Computed values

crystal	space group	system	theory	remark	result
substitutional Cu on a Mo site at the tetragonal MoSi2(110)/β-Si3N4(0001) coincidence interface	-	1 solute per 0.53 nm², 3:1 surface unit cell match, twist angle 29.9°, Si3N4 strain 3.1% and 2.8%	DFT (r2SCAN)	this method missed its lab check; an idealized interface, with no sites tried inside the Si3N4; the fracture surfaces are metastable; includes a transfer of charge that parted faces wouldn't have	Rice-Wang change in the work of separation per solute atom (negative if embrittling) (solute on the Si3N4 fracture surface) 2.07 eV; change in the work of separation per area (solute on the Si3N4 fracture surface) 0.62 J/m²
cluster of 3 Mn atoms on Ag(111)	-	most stable three-dimensional or standing geometry	r²SCAN+rVV10	-	shortest Mn-Mn distance within the cluster 2.66 Å; shortest distance to a surface Ag atom 2.68 Å; net Bader charge on the cluster 0.99 e; net Hirshfeld spin moment on the cluster 4.8 μB; adhesion energy against the free cluster frozen in this shape (positive if bound) 3.95 eV
a regular Ge-Ge bond near the interface of GeO2 on Ge(001) (model 2)	-	0.0 Å into the Ge from interface 1, total charge 0, reaction: Ge-Ge + HF → Ge-F + H-Ge	RPBE + transition-state theory with a kT/h prefactor	one path at one site in one model; may include a change elsewhere in the stack; not checked against measurements	log10 of the zero-point-corrected forward rate per second (at 125 °C) -7.3; log10 of the zero-point-corrected forward rate per second (at 400 °C) 1.2
bixbyite In2O3	Ia-3	Ga on In's site next to N on O's site, charge +3, spin 1, on the In site with 6 O at a mean 2.19 Å, about C1 symmetry, nucleus: N with 1 O at 1.25 Å and 1 Ga at 2.06 Å, part of the defect and with the most spin	PBEsol on HSE06 geometries	the ground state is unsure	isotropic ¹⁴N hyperfine coupling a 12.4 MHz; axial ¹⁴N hyperfine coupling b (A∥ = a + 2b) -14.4 MHz; quadrupole coupling eQVzz/h of ¹⁴N 1.88 MHz; net spin on the atom (in its Voronoi cell) 1.064 electrons
initially bare anatase TiO2(001) surface at an adsorbed HBr coverage of 10.9 nm⁻²	-	removal of one surface atom as H2O(g), surface area of 1.28 nm² per cell	r²SCAN+rVV10	not checked against measurements; a lower structure may exist; a rebuilt layer, which a real surface needn't reach; an upper bound; the starting surface has a lower form	removal energy (at the easiest site found, with any ligands taken from the surface) 0.87 eV
acidic Nb–N hydrolysis of NbO(OH)2-NHNbO(OH)2 (oxidized Nb nitride surface cluster) with H3O⁺(aq)	-	explicit solvation by 3 extra waters, 1 molar etchant, hydrolytic mechanism	r²SCAN-D4/SMD//B3LYP-D4	this method missed its lab check; the change with temperature is unreliable; the metal has fewer neighbors than in many solids, so may react far more easily than its film; the metal may hold too few waters; ωB97M-V's barriers on metals are below measured ones; forms with a further bridge, which can be much lower, were left out	log10 of the Eyring rate per bond in s⁻¹ (80 °C, 1 mol/L of etchant) 9.3; log10 of the Eyring rate per bond in s⁻¹ (160 °C, 1 mol/L of etchant) 10.2
monoclinic HfO2	P21/c	Si on Hf's site next to W on Hf's site, net spin 2 μB at charge -2 and 1 μB at charge -3, in a metastable form at charge -2	hybrid DFT (HSE06)	the pair isn't bound at some charges; such values missed their lab check	relaxation energy (charge -2, from the geometry of charge -3) 0.82 eV; Huang Rhys factor (charge -2, from the geometry of charge -3) 18; effective phonon energy (charge -2, along the -2/-3 configuration coordinate) 37 meV; relaxation energy (charge -3, from the geometry of charge -2) 0.72 eV; Huang Rhys factor (charge -3, from the geometry of charge -2) 16; effective phonon energy (charge -3, along the -2/-3 configuration coordinate) 34 meV
Mo at the Σ5 (310)[001] symmetric tilt grain boundary in bcc W	-	substitutional solute on the W site, 1.26 atoms nm⁻²	r²SCAN + Landauer transport	this method missed its lab check on pure metals' clean boundaries; may not be converged	specific resistance added to the clean boundary's -0.010 fΩ m²; specific resistance 1.12 fΩ m²; mean electron reflection probability 49.4 %; Landauer conductance per area 0.4402 ×10¹⁵ S/m²
Al2SiO5/GaN(0001)	-	O atom (bonded to 1 Si at 1.56 Å and 1 Al at 1.73 Å with an angle of 163°; 3.3 Å from the defect's centre; 2.7 Å into the amorphous Al2SiO5 from the interface at the Ga face (0001) of GaN) at a Ga dangling bond (backed by three N) with added F (charge 0; 0.2 Å into the GaN from the interface at the Ga face (0001) of GaN) in a stack	HSE06 ΔSCF	atoms' shifts narrowly missed their lab check; one small model of the interface	core-level O 1s binding-energy shift (relative to the mean line inside the amorphous Al2SiO5 without the defect) -0.76 eV
sapphire (Al2O3)	-	nitrogen-for-oxygen substitution, net magnetization 1 μB (q = 0), 0 μB (q = -1)	DD-r²SCAN	-	mass-weighted displacement ΔQ between the charge states (0/-1) 1.50 amu^½ Å; largest displacement of an atom between the charge states (0/-1) 0.13 Å
ZrCl4/GaAs(110)-(OH,H) with one OH on every top Ga and one H on every top As	-	coverage 0.74 per nm², reacted: split into ZrCl3 (on O) and Cl (on Ga), 1 Zr-Cl bond opened	HSE06-D3//r²SCAN+rVV10	not checked against measurements; the surface is metastable, as it has a lower form; other products may be lower	reactive adsorption energy from the gas (negative if exothermic) -2.25 eV
gaseous SO2Cl2	-	name: sulfuryl chloride	binary-encounter-Bethe (BEB) theory on G0W0 levels//ωB97X-D3(BJ)	not checked against measurements	total electron-impact ionization cross section at 200 eV 9.36 Å²; total electron-impact ionization cross section at 500 eV 5.63 Å²; total electron-impact ionization cross section at 1000 eV 3.44 Å²